[r2SCAN+U] RaNiO3 (P63/mmc): average surface energy of the equilibrium crystal shape = 0.87 J m-2, percentage area of the main crystallographic form in the equilibrium habit = 70 %, Wulff shape flatness = 1, elongation of the Wulff polyhedron = 2.43, Wadell sphericity of the Wulff polyhedron = 0.85, E_form (5 nm NP) = -1.708 eV/atom
[r2SCAN+rVV10, without spin-orbit coupling, at 300 K] monoclinic ZnBe4Se4S (P2_1): electron density-of-states effective mass = 2.09 m₀, hole density-of-states effective mass = 1.27 m₀
[r²SCAN] rhombohedral Ti3Au2N2 (0001) (R-3m) (remark: on (0001), O next to Au, H to Au and Ti): r2SCAN energy of H2O fragments coadsorbed on neighboring sites = 0.90 eV
[r²SCAN] monoclinic Mg2FeTi3N6 (31-2) (P2/m): r²SCAN adsorption energy of H = -0.44 eV, energy of adsorption of OH (r²SCAN meta-GGA) = -0.76 eV, ΔE(H*) − ΔE(OH*) computed with r2SCAN = 0.31 eV
[r²SCAN] monoclinic NaCrTiO4 (12-2) (P2_1/m): surface formation energy = 0.86 J m-2
[r²SCAN] hexagonal Y5ZrN6 (11-22) (P6_3/mmc): surface formation energy = 2.13 J m-2
[r²SCAN] orthorhombic Ca6Au2Si9 (Fmm2): calculated band gap Eg = 0.00 eV
[RPBE] cubic CoBe4Si (110) (F-43m): non-dissociative H2O adsorption energy with the RPBE functional = -0.84 eV